Crystal	Space group	System	Functional	Remark	Result
intermetallic Fe3Ni4Hg	Pmmm	(001) plane strained biaxially by -0.8%	PET-OMat-S (machine-learned potential)	-	strain-induced change in total energy 0.871 meV atom⁻¹; average in-plane stress (σxx + σyy)/2 (tensile > 0) -1.426 GPa
Sr2RhO2S2	Imm2	+1% biaxial strain in the (001) plane	MACE-MPA-0 (machine-learned potential)	doubtful: it relaxed to a cell whose proportions differ from the given one's by over 8%	strain-induced change in total energy 1.090 meV atom⁻¹; average in-plane stress (σxx + σyy)/2 (tensile > 0) 0.914 GPa
rutile GeO2	P42/mnm	+2.25% biaxial strain in the (001) plane	rigid-ion Morse (force field)	-	strain-induced change in total energy 13.54 meV atom⁻¹; average in-plane stress (σxx + σyy)/2 (tensile > 0) 9.671 GPa
stishovite (SiO2)	P42/mnm	-3% uniaxial strain along [100]	BKS (force field)	-	strain-induced change in total energy 11.33 meV atom⁻¹; uniaxial stress (+ tensile, − compressive) -15.77 GPa
CuPt-ordered AlGaAs2	-	uniaxial strain ε = +3.6% along [0001]	PBEsol	-	strain-induced change in total energy 11.27 meV atom⁻¹; uniaxial stress (+ tensile, − compressive) 4.385 GPa
Ag4SrPSb	R3m	(0001) plane strained biaxially by -2%	PET-OMat-S (machine-learned potential)	-	strain-induced change in total energy 7.759 meV atom⁻¹; average in-plane stress (σxx + σyy)/2 (tensile > 0) -2.878 GPa
ZrTa3WC5	Cm	+1.5% biaxial strain in the (010) plane, other dimensions held	MACE-MPA-0 (machine-learned potential)	-	strain-induced change in total energy 13.09 meV atom⁻¹; average in-plane stress (σxx + σyy)/2 (tensile > 0) 11.86 GPa
TaSiC2	P3m1	(0001) plane strained biaxially by -0.5%	PET-OMAD-S (machine-learned potential)	-	strain-induced change in total energy 0.714 meV atom⁻¹; average in-plane stress (σxx + σyy)/2 (tensile > 0) -1.885 GPa